formula & system & functional & remark & result \\
\hline
one Ni atom on free-standing pristine monolayer 1T-ZrS2 & where it lands, in a periodic sheet of 48 atoms & HSE06+rVV10 on r²SCAN+rVV10 geometries & - & HOMO level, with the atom-side vacuum level as zero -6.64 eV; E_LUMO vs. vacuum level on the side with the atom -5.05 eV \\
one Na atom on free-standing monolayer h-BN with a single N vacancy & where it lands from above, in a periodic sheet of 71 atoms & HSE06+rVV10 on r²SCAN+rVV10 geometries & - & HOMO level, with the atom-side vacuum level as zero -3.56 eV; E_LUMO vs. vacuum level on the side with the atom -1.64 eV \\
individual W atom on a free-standing 1H-MoSe2 monolayer in which O occupies one Se site of the upper Se plane & adatom arriving from the upper side, at its relaxed position, 81-atom periodic layer & r²SCAN+rVV10 & - & HOMO level, with the atom-side vacuum level as zero -4.67 eV; E_LUMO vs. vacuum level on the side with the atom -4.13 eV \\
one Cd atom on free-standing pristine monolayer 1H-MoSe2 & where it lands, in a periodic sheet of 81 atoms & HSE06+rVV10 on r²SCAN+rVV10 geometries & - & HOMO level, with the atom-side vacuum level as zero -5.60 eV; E_LUMO vs. vacuum level on the side with the atom -3.86 eV \\
free-standing monolayer 1H-MoTe2 with one Te vacancy in the upper face & periodic boundary conditions, 62-atom sheet & r²SCAN+rVV10 & - & highest filled level relative to the vacuum (upper face) -5.10 eV; lowest empty level relative to the vacuum (upper face) -4.12 eV \\
isolated Cd atom on a suspended pristine 1H-WS2 monolayer & adsorption geometry, 81-atom sheet under periodic boundary conditions & HSE06+rVV10 on r²SCAN+rVV10 geometries & - & HOMO level, with the atom-side vacuum level as zero -5.71 eV; E_LUMO vs. vacuum level on the side with the atom -3.83 eV \\
one Ta atom on free-standing monolayer 1T-PtSe2 with one Pt vacancy & where it lands from above, in a periodic sheet of 47 atoms & r²SCAN+rVV10 & - & HOMO level, with the atom-side vacuum level as zero -4.87 eV; E_LUMO vs. vacuum level on the side with the atom -4.50 eV \\
one Bi atom on free-standing monolayer 1H-WSe2 with two Se vacancies, one in each face and as close as they can be & where it lands, in a periodic sheet of 79 atoms & HSE06+rVV10 on r²SCAN+rVV10 geometries & - & HOMO level, with the atom-side vacuum level as zero -5.28 eV; E_LUMO vs. vacuum level on the side with the atom -4.65 eV \\
Ni adatom on free-standing h-BN monolayer with one 90°-rotated bond (Stone-Wales defect) & adatom arriving from the upper side, at its relaxed position, 72-atom periodic layer & HSE06+rVV10 on r²SCAN+rVV10 geometries & the atom heals the defect & HOMO level, with the atom-side vacuum level as zero -4.86 eV; E_LUMO vs. vacuum level on the side with the atom -2.27 eV \\
Rh on free-standing 1L h-BN with a V_B under +2% biaxial strain (tensile) & adsorption geometry, 71-atom sheet under periodic boundary conditions & r²SCAN+rVV10 & - & HOMO level, with the atom-side vacuum level as zero -5.18 eV; E_LUMO vs. vacuum level on the side with the atom -2.99 eV \\
individual Ti atom on a free-standing 1H-MoSe2 monolayer in which O occupies one Se site of the upper Se plane & adatom arriving from the upper side, at its relaxed position, 81-atom periodic layer & HSE06+rVV10 on r²SCAN+rVV10 geometries & - & HOMO level, with the atom-side vacuum level as zero -4.57 eV; E_LUMO vs. vacuum level on the side with the atom -3.80 eV \\
one Ni atom on free-standing monolayer 1H-MoS2 with one S vacancy in the upper face, at 2% biaxial tension & where it lands from above, in a periodic sheet of 80 atoms & r²SCAN+rVV10 & - & HOMO level, with the atom-side vacuum level as zero -5.85 eV; E_LUMO vs. vacuum level on the side with the atom -4.78 eV \\